Calculated properties

| Compound | Symmetry | Case | Method | Result |
|---|---|---|---|---|
| TaOsMgZn | P4mm | at 8 GPa | WC | DOS within ~0.2 eV of E_F 0.483 states/eV per atom; average Fermi velocity 4.342 10⁵ m/s |
| monoclinic ordered InP0.25As0.25Sb0.5 | Pm | - | PET-OMat-S (machine-learned potential) | incompressibility 44 GPa |
| monoclinic GeSi2O6 | C2 | -2.4% strain applied along the [100] axis | DFT (PBE) | energy difference ΔE with respect to the unstrained lattice 1.816 meV/atom; uniaxial stress (+ tensile, − compressive) -1.538 GPa |
| rhombohedral SrCaPt3O8 | R3m | - | MACE-MPA-0 (machine-learned potential) | V/N 14.1 A^3/atom |
| tetragonal PdPb2 | I4/mcm | (001)-plane biaxial strain: -0.5% | DFT (PBEsol) | DOS within ~0.2 eV of E_F 0.485 states/eV per atom; energy difference ΔE with respect to the unstrained lattice 0.468 meV/atom; average in-plane stress (tensile positive) -0.641 GPa |
| Cu5Co3 | Im-3m | - | EAM (force field) | C11 112.4 GPa; C12 128.1 GPa; C44 93.28 GPa |
| tetragonal BaZnSbF | P4/nmm | - | SevenNet-0 (machine-learned potential) | formation enthalpy -1.82 eV/atom |
| orthorhombic YSc5N6 | Pmmm | (001)-plane biaxial strain: +0.8% | r2SCAN meta-GGA | energy difference ΔE with respect to the unstrained lattice 1.942 meV/atom; average in-plane stress (tensile positive) 3.575 GPa |